Calculated properties

compound, space group, case, theory, remark, result
CrPt7, I4/mmm, +3% uniaxial strain along [001], DFT (r2SCAN), -, total magnetic moment per atom 0.43 μB per atom
BiTe, Fm-3m, -, N12-SX, doubtful, Fermi-surface average of v_F 13.45 10⁵ m/s